DFT results

Task: estimate the HSE06 result for a F–As defect pair (F(i)–As(N)) in GaN (gallium nitride) (charge 0, spin 1/2, about Cs symmetry, nucleus: Ga with 3 N at 1.90 to 1.92 Å and 1 As at 2.31 Å, 2.31 Å from the atom with the most spin) (remark: this charge is never the stable one; the isotropic part lacks core polarization).
Answer: ⁶⁹Ga A-tensor eigenvalue of least magnitude 24.0 MHz, ⁶⁹Ga principal hyperfine coupling constant (second largest in magnitude) 24.0 MHz and ⁶⁹Ga A-tensor eigenvalue of largest magnitude 190 MHz

Q: What does HSE06 give for a Zn–Al defect pair (Zn(In)–Al(In)) in c-indium oxide (charge 0, spin 1/2, on the In site with 6 O at a mean 2.18 Å and the In site with 6 O at a mean 2.19 Å, about C1 symmetry, nucleus: O with 1 Al at 1.91 Å and 2 In at 2.21 to 2.23 Å, 2.61 Å from the atom with the most spin) (remark: a lower, rearranged state exists)?
A: The smallest-magnitude principal value of the ¹⁷O hyperfine tensor is -0.14 MHz, the intermediate-magnitude principal value of the ¹⁷O hyperfine tensor is -0.24 MHz, the largest-magnitude principal value of the ¹⁷O hyperfine tensor is -54.1 MHz and the A_iso^core(¹⁷O) is 15.5 MHz.

Task: estimate the r2SCAN+rVV10 result for the etch step Cl2(g) → Cl (on a further Si) + Cl (on a further Si and its neighbour Si), with the surface's Si-Si parted (the first reaction of Cl2 near the C-Si dimer bond of (*Si)2(*SiCl)CCl; C in place of the reacting Si atom) on dimerized Si(100)-(2×1) with one terminal Si-Cl bond per dimer atom (1.18 nm² cell).
Answer: TS bond distance of the Cl–Cl bond cleaved in the reaction 2.24 Å

Task: estimate the r2SCAN result for an O atom (bonded to 1 In and 2 Ga; 3.19 Å from the defect) at interstitial H (charge -1; as a hydroxyl; nearest metals Ga at 2.6 Å, Ga at 2.7 Å, In at 2.9 Å, Ga at 3.0 Å and Ga at 3.4 Å) in amorphous InGaZnO4 (remark: not checked against measurements; a learned potential made the glass; metals trap two of the electrons, and in HSE06 such forms are almost never as stable as charge +1; includes a lasting rearrangement of the glass; without the cell's charged background, about 0.2 eV higher per unit of positive charge; with the core hole its sign may differ).
Answer: O 1s binding energy shift without final-state effects, relative to the O average in the defect-free film 0.34 eV and O 1s binding energy shift in the initial-state approximation, relative to the same atom without the defect -0.08 eV